compound, theory, remark, valence offset (film less substrate) [eV], conduction offset (film less substrate) [eV]
CaMg2Sb2(0001) [P-3m1]/CuNbO3(021) [C2/m] interface, r2SCAN+rVV10 with HSE06 band edges, -, 2.00, 0.930
potassium fluoride (100) [Fm-3m]/strontium oxide (100) [Fm-3m] interface, r2SCAN+rVV10 with HSE06 band edges, -, -3.92, -0.298
calcium oxide (100) [Fm-3m]/indium(I) iodide (010) [Cmcm] interface, r2SCAN+rVV10 with HSE06 band edges, -, -1.21, 2.69
"Pm-3m CsBr(110) on P63/mmc InGaO3(0001), fit 2", r2SCAN+rVV10 with HSE06 band edges, -, 0.386, 2.66
P42/nmc HgI2(001) on I-42m Cu2CdSnTe4(001), r2SCAN+rVV10 with HSE06 band edges, -, -1.64, -0.387
"indium phosphide (110) [F-43m]/gallium oxide (100) [C2/m] interface, lattice match 2", r2SCAN+rVV10 with HSE06 band edges, -, 2.28, -0.501
F-43m TiNiSn(100) on P4/nmm ThOTe(001), r2SCAN+rVV10 with HSE06 band edges, -, 0.205, 0.258
I-42d AgInS2(110) on Pm-3m BaSnO3(110), r2SCAN+rVV10 with HSE06 band edges, -, 1.91, 0.780
InGaSb2(100) [P-4m2] [zincblende (110)]/gadolinium scandate (100) [Pnma] interface, r2SCAN+rVV10 with HSE06 band edges, 4f levels left out, 3.31, -2.86
Bi2Te2Se(0001) [R-3m]/Bi2Te2S(0001) [R-3m] interface, r2SCAN+rVV10 with HSE06 band edges, -, -0.0283, 0.0344
lead titanate (100) [P4mm]/silver copper sulfide (010) [Cmcm] interface, r2SCAN+rVV10 with HSE06 band edges, -, 0.195, 1.92
arsenic pentoxide (101) [P2_12_12_1]/alumina(0001) [R-3c] interface, r2SCAN+rVV10 with HSE06 band edges, -, -0.604, -5.01
sodium bifluoride (11-20) [R-3m]/aluminum nitride (11-20) [P6_3mc] interface, r2SCAN+rVV10 with HSE06 band edges, -, -4.62, -0.855
"silver bromide (100) [Fm-3m]/barium zirconate (100) [Pm-3m] interface, lattice match 3", r2SCAN+rVV10 with HSE06 band edges, -, 0.880, -1.86
lanthanum hafnate (110) [Fd-3m]/zinc sulfide (110) [F-43m] interface, r2SCAN+rVV10 with HSE06 band edges, -, -1.37, 1.13
"hafnium disulfide (0001) [P-3m1]/tin dioxide (100) [P4_2/mnm] interface, lattice match 2", r2SCAN+rVV10 with HSE06 band edges, -, 2.06, 1.05
Sr2Sn(100) [Pnma]/hafnium oxide (010) [Pbca] interface, r2SCAN+rVV10 with HSE06 band edges, -, 5.43, -0.0511
barium iodide (100) [Pnma]/lanthanum stannate (100) [Fd-3m] interface, r2SCAN+rVV10 with HSE06 band edges, -, 1.36, 0.820
strontium hafnate (010) [Pnma]/calcium sulfide (100) [Fm-3m] interface, r2SCAN+rVV10 with HSE06 band edges, -, -1.89, 0.456
R-3m RbDyS2(0001) on I222 Ag2BaSnS4(010), r2SCAN+rVV10 with HSE06 band edges, 4f levels left out, 1.01, 2.83
aluminum antimonide (100) [F-43m]/Sr3P4(100) [Fdd2] interface, r2SCAN+rVV10 with HSE06 band edges, -, 0.453, 0.506
P63/mmc InGaO3(0001) on Ibam SiS2(100), r2SCAN+rVV10 with HSE06 band edges, -, -3.12, -3.70
titanium trisulfide (001) [P2_1/m]/AgLaOS(102) [P4/nmm] interface, r2SCAN+rVV10 with HSE06 band edges, -, -0.216, -1.52
silicon nitride (10-10) [P31c]/calcium monophosphide (10-10) [P-62m] interface, r2SCAN+rVV10 with HSE06 band edges, -, -1.51, 3.61